Simulation summary

## tetragonal lithium gallium phosphide (Li$_{3}$GaP$_{2}$) (P-4m2)
r²SCAN+rVV10 results
theoretical density: 2.66 g/cm^3
cohesion energy: 3.21 eV/atom
experimental value: Li3GaP2 (fluorite type): density = 2.48 g/cm³

## rhombohedral iron scandium fluoride (FeScF$_{6}$) (R-3)
r²SCAN results
theoretical density: 3.19 g/cm^3
formation energy with respect to competing phases: 13 meV per atom
cohesion energy: 5.17 eV/atom

## Cu3(OH)2F4 (P21/c)
r²SCAN results
theoretical density: 4.49 g/cm^3
formation energy with respect to competing phases: -5 meV per atom
cohesion energy: 3.78 eV/atom

## cubic chromium aluminum carbide (Cr$_{3}$AlC) (Pm-3m), NM calculation
r²SCAN results
theoretical density: 5.76 g/cm^3
cohesion energy: 4.19 eV/atom
density of states at the Fermi energy: 0.85 per eV per atom

## NiTiO3 (R3c)
r²SCAN+rVV10 results
theoretical density: 5.18 g/cm^3
formation energy with respect to competing phases: -10 meV per atom
cohesion energy: 6.20 eV/atom
experimental value: NiTiO3 (hexagonal, R-3): density = 5 g/cm³ (298 K)

## Fe4CoIr3 (P4/mmm)
PBE results
theoretical density: 13.66 g/cm^3
formation energy with respect to competing phases: 75 meV per atom
cohesion energy: 5.85 eV/atom
density of states at the Fermi energy: 0.61 per eV per atom

## hexagonal potassium vanadium antimonide (P6/mmm), NM calculation
r²SCAN results
theoretical density: 5.59 g/cm^3
cohesion energy: 3.36 eV/atom
density of states at the Fermi energy: 0.702 per eV per atom

## orthorhombic Eu-Pd-Ga compound EuPdGa (Pnma)
r²SCAN results
theoretical density: 8.64 g/cm^3
formation energy with respect to competing phases: -19 meV per atom
cohesion energy: 3.82 eV/atom
density of states at the Fermi energy: 0.91 per eV per atom

## tetragonal Ti$_{2}$Ru$_{4}$GeSi (P4/mmm)
r²SCAN results
theoretical density: 9.24 g/cm^3
formation energy with respect to competing phases: 2 meV per atom
cohesion energy: 6.25 eV/atom

## cubic sodium calcium iron hydride (NaCaFeH$_{6}$) (F-43m)
r²SCAN results
theoretical density: 2.39 g/cm^3
formation energy with respect to competing phases: 45 meV per atom
cohesion energy: 2.77 eV/atom

## hexagonal strontium silver phosphide (SrAgP) (P6$_{3}$/mmc)
r²SCAN results
theoretical density: 5.37 g/cm^3
formation energy with respect to competing phases: -56 meV per atom
cohesion energy: 3.57 eV/atom

## tetragonal Na-Rh-Sn compound NaRhSn (P4/nmm)
r²SCAN results
theoretical density: 6.00 g/cm^3
cohesion energy: 3.68 eV/atom
density of states at the Fermi energy: 0.20 per eV per atom

## rhombohedral niobium ruthenium aluminum arsenide (Nb$_{2}$Ru$_{3}$AlAs) (R3m), NM calculation
r²SCAN results
theoretical density: 8.82 g/cm^3
cohesion energy: 6.02 eV/atom

## TlLuF6 (P21/m)
r²SCAN results
theoretical density: 8.48 g/cm^3
formation energy with respect to competing phases: 2 meV per atom
cohesion energy: 4.66 eV/atom

## layered Li$_{2}$MnO$_{3}$
PBE+U results
theoretical density: 3.77 g/cm^3
experimental value: density = 3.9 g/cm³ (monoclinic)

## rock-salt manganese mononitride
r²SCAN results
theoretical density: 6.23 g/cm^3
cohesion energy: 4.60 eV/atom
density of states at the Fermi energy: 0.305 per eV per atom